At the r2SCAN+rVV10 level, the band of the twist of NH2 bonded to Hf and Si (mixed with the N-N stretch of NH2 bonded to Hf and N; wag of NH2 bonded to Hf and N; the higher in wavenumber of 2 such; 2 modes per cell) at the reacting site after the step N-HfCl3* + N2H4 → N-HfCl2(NHNH2)* + HCl (earlier: HfCl4 binds at N-H and loses Cl as HCl) on β-Si3N4(0001) surface terminated with 6.0 NH2 and 6.0 NH per nm² (1.5 nm² cell) (remark: the product may have lower forms) shows a relative contribution of the named vibration to the band of 35 %. According to DFT-HSE06, the v_O–Ge_Si complex in alpha-quartz SiO2 (net spin 1 μB at charge +1 and 0 μB at charge 0, in a metastable form at charge 0) (remark: one charge is never the lowest (negative U)) has a ΔQ (+1/0) of 3.37 amu^½ Å and a largest single-atom relaxation between charge states +1 and 0 of 0.36 Å. At the PBEsol on HSE06 geometries level, Pt_Zr in monoclinic ZrO2 (charge -1, spin 1/2, about C1 symmetry, nucleus: Zr with 7 O at 1.99 to 2.32 Å, 3.97 Å from the atom with the most spin) (remark: hardly checked against measurements for such a metal; this charge is never the stable one; the isotropic part lacks core polarization) shows a b(⁹¹Zr) (axial hf coupling, A∥ = a + 2b) of -1.57 MHz. At the r2SCAN+rVV10 level, the band of the symmetric C-H stretch of CH3 bonded to O (one mode per cell) at the reacting site after the step Si-H* + Hf(MeCp)2Me(OMe) → Si-Hf(MeCp)2(OMe)* + CH4 on Si(100)-(2×1):H with one H bonded to each Si of every dimer (1.2 nm² cell) (remark: not checked against measurements; the product may have lower forms) shows an integrated IR absorption intensity per cell, polarised along the surface normal of 11 km/mol. According to HSE06 on r2SCAN geometries, an In atom (bonded to 5 O; 2.81 Å from the defect) at interstitial H (charge +1; as a hydroxyl; nearest metals Ga at 2.4 Å, Ga at 2.4 Å, Zn at 2.6 Å, Zn at 2.7 Å and In at 2.8 Å) in amorphous In-Ga-Zn oxide (In:Ga:Zn = 1:2:1) (remark: such values missed their lab check, which had only other elements; a learned potential made the glass) has a nuclear quadrupole interaction constant C_Q(¹¹⁵In) of -129 MHz. According to DFT (LDA), wurtzite ZnO co-doped with Na (16.7% of cation sites) and Y (16.7% of cation sites) (stress-free, one quasi-random Zn32Na8Y8O48 cell, uniform polarization reversal through the layered hexagonal structure) (remark: not checked against measurements) has a ferroelectric switching barrier of 42.6 meV per formula unit, an energy of the switched state referenced to the as-built state, dopants staying on the same sites of -8.2 meV per formula unit and a P_s = ΔP/2 along the c axis of 66.9 μC/cm2. According to RPBE ΔSCF on r2SCAN+rVV10 geometries, an N atom (bonded to 2 C and Si, and to Mo of the surface) of intact adsorbed SiH2(NMe2)2 on bare Mo(110) (coverage 0.89 per nm²) (remark: not checked against measurements) has a core-level N 1s binding-energy shift (relative to N bonded to 2 C and Si in gaseous SiH2(NMe2)2, after adding the adsorbate-free surface's work function) of -0.59 eV. At the DD-PBE0 level, H at an interstitial site in amorphous In-Hf oxide (In:Hf = 5:1 at. ratio) (155-atom sample no. 5, Fermi level at the conduction band minimum, against ½H2) (remark: a learned potential made the glass; the activation energy is too high, to judge by measurements on In-Ga-Zn oxides) shows an E_f + E_m (lowest formation energy, long-range migration barrier), q = +1 of 0.49 eV. At the HISS level, interstitial H near SiO2-covered polar faces of Al0.25Ga0.75N (1.5 Å into the amorphous SiO2 from interface 1, the metal face, (0001), of Al0.25Ga0.75N against SiO2, bonded to 1 N at charge +1, bonded to 1 Al at charge -1, Fermi level at the VBM of Al0.25Ga0.75N, against H2 molecules) (remark: one site in one model; its depth differs with its charge; not checked against measurements) shows a formation energy for a defect charge of +1 of -2.49 eV. At the DFT-r2SCAN level, an In atom (bonded to 4 O and 1 H; to 5 O without the defect; 1.85 Å from the defect) at interstitial H (charge -1; as H on metal; nearest metals Zn at 1.8 Å, In at 1.9 Å, Zn at 2.3 Å, Zn at 2.9 Å and In at 3.5 Å) in a-InZnO (In:Zn = 2:1) (remark: such values missed their lab check, which had only other elements; a learned potential made the glass; usually not the lowest form at this charge) shows a nuclear quadrupole interaction constant C_Q(¹¹⁵In) of 263 MHz and an EFG asymmetry parameter η of 0.55. According to DFT-r2SCAN, a Ga atom (bonded to 5 O; to 4 O without the defect; 3.67 Å from the defect) at an O vacancy (charge +2; the missing O was bonded to 2 In and 2 Ga; nearest metals Ga at 2.3 Å, In at 2.3 Å, Ga at 2.4 Å, In at 2.6 Å and Ga at 3.4 Å) in amorphous In-Ga oxide (In:Ga = 3:1) (remark: such values missed their lab check; a learned potential made the glass; includes a lasting rearrangement of the glass) has a nuclear quadrupole coupling constant C_Q of ⁷¹Ga of 12.1 MHz and an EFG asymmetry parameter η of 0.83. According to DFT-r2SCAN, Mo_i in corundum (Al2O3) (net spin 1 μB at charge +5 and 2 μB at charge +4) (remark: the same atoms are lower as another defect; an unsure charge correction; one charge would lose its carrier to a band; this method missed its lab check) has a transition level (4+/5+) above E_v of -0.10 eV and a transition level (4+/5+) below E_c of 7.25 eV. According to rev-vdW-DF2, BH3 on F-precovered Ir(211) (12.8 F/nm²) (1.09 nm² cell) (remark: the layer rearranges into a higher form than its reference, and a lower one may exist) has a smallest bond length between B of the adsorbate and Ir of the surface of 2.11 Å, a smallest bond length between H of the adsorbate and Ir of the surface of 1.88 Å and a B–H bond length in the adsorbate of 1.30 Å. At the ωB97M(2) with measured sublimation enthalpies level, the reaction Ru(Me-amd)2(CO)2(g) + 1/3 O3(g) → Ru(s) + 2 CH3NC(CH3)NCH2(g) + 2 CO(g) + H2O(g) (Me-amd: N,N'-dimethylacetamidinate) (remark: the same calculation in ωB97M-V missed its lab check) shows a reaction enthalpy at 298 K of 0.84 eV. At the RPBE on r2SCAN geometries level, a single interstitial Zr atom in a-Ru46W28N26 (relaxed from the largest voids, mean over sites) (remark: the same calculation in r2SCAN missed its lab check; a learned potential made the glass; other atoms move most in some hops; single hops understate the barrier to diffusion) shows a smallest single-jump activation barrier of 1.34 eV and a saddle-point solution energy of the lowest-barrier hop vs. bulk Zr of -0.44 eV. At the PBEsol on r2SCAN geometries level, Au diffusing by the vacancy mechanism in V2N [P-31m] (on V's site, paired with a vacancy of V) (remark: not checked against measurements; activation energies built on it missed their lab check) shows a migration barrier within the (001) plane of 3.26 eV, an upper bound on the 3D migration barrier of 3.29 eV and a highest saddle-point energy for solute jumps, relative to the most stable solute–vacancy pair of 3.26 eV. At the DFT-r2SCAN level, the recoil ejection of GeH2SiF3 from the surface of Si0.5Ge0.5(100)(2×1) with one H at each end of every dimer, after taking up 4.9 × 10¹⁴ HF/cm² (kick along the outward normal to the group GeH2SiF3 as a whole, which has 1 Ge-Si bond to the surface and whose Ge lies 1.66 Å below the highest atom, 1.22 nm² cell at 0 K) (remark: Bader's method divides the host's own bonds unreliably) shows a pre-kick Bader charge of the kicked Ge of 0.42 e and an average net atomic charge (Bader) per Si atom bonded to it before the recoil is applied of 0.22 e. According to r2SCAN on HSE06 geometries, the Ti_Hf–Ba_Hf complex in baddeleyite-type HfO2 (charge -3, spin 1/2, about C1 symmetry, nucleus: Hf with 7 O at 2.03 to 2.26 Å, 3.34 Å from the atom with the most spin) has a ∫(ρ↑ − ρ↓) dV over the atom's Voronoi cell of 0.007 electrons. At the PBEsol on rescaled r2SCAN geometries level, a single C atom inserted into amorphous W4N (in one cell, at the most stable site, with nearby atoms W 2.05, W 2.06, W 2.15, W 2.17, W 2.31, W 2.36 Å away, without zero-point energy) (remark: not checked against measurements; the glass itself settled at a site, which makes this unsure; a cell of the glass isn't fully settled; a most stable site has a host atom moved to another place, and a lower one may have been missed; a learned potential made the glass) shows a dissolution energy at the most stable site, per atom, with diamond as reference of -0.75 eV. According to DFT-HSE06, Ir substituting for Bi in Aurivillius-phase SrBi$_2$Ta$_2$O$_9$ [No. 36] (using elemental reference phases for the atomic chemical potentials) (remark: a hybrid suits this metal reservoir poorly; not checked against measurements) has a defect formation energy at the valence band maximum (q = -1) of 6.28 eV and a defect formation energy at the valence band maximum (q = -2) of 9.58 eV. At the harmonic transition-state theory on RPBE//rev-vdW-DF2 level, the reaction Rh(EtCp)(chd)* → Rh(EtCp)* + chd* on Rh(211) precovered with 7.9 O per nm² (1.78 nm² cell, chd: 1,3-cyclohexadiene) (remark: the layer rearranges into a higher form than its reference, and a lower one may exist; may be too fast, as any rise to the separated fragments isn't counted) shows a log10(s_r) at 300 °C, with s_r the reactive sticking coefficient without blocking by the layer of -21.9. At the r2SCAN+rVV10 level, a MoSi2N4 homobilayer, layers parallel, sliding from AbBcBbA BcCaCcB into AbBcBbA CaAbAaC stacking (under a vertical pressure of 1 GPa, sites lettered from the bottom, anions in capitals) (remark: not checked against measurements) shows an E_DW (shear wall, FK model) of 1.856 eV/nm, a Frenkel-Kontorova tensile soliton energy of 3.113 eV/nm and a domain wall width w_tensile (FK model) of 10.66 nm. According to r2SCAN on r2SCAN+rVV10 geometries, an O atom (in HO3; bonded to 2 O) of reacted O3 (turned into HO3 (with H from the slab, on Ge)) on Ge(100)-(2×1), with one H on each dimer atom (coverage 0.78 per nm²) (remark: other products may be lower; less sure, as electrons probably drifted into a level that the hole pulls down) has a q_Bader(O) with the core hole (hole charge included) of 0.01 e and a change in adsorbate Bader electron population from the ground state to the core-hole state (overestimates electron transfer) of 0.46. At the r2SCAN ΔSCF on r2SCAN+rVV10 geometries level, an O atom (bonded to Si of the surface) of reacted O2 (split into O (on N) and O (on Si)) on a-Si2N2O with 1.7 NH2/nm², 3.4 OH/nm² and 3.4 NH/nm² (coverage 0.85 per nm²) (remark: its lab check passed, but had no case like this; one small patch, and a learned potential made the glass; the surface is metastable, as it has a lower form; other products may be lower) shows an O 1s BE shift from the substrate line (initial-state part only) of -0.24 eV.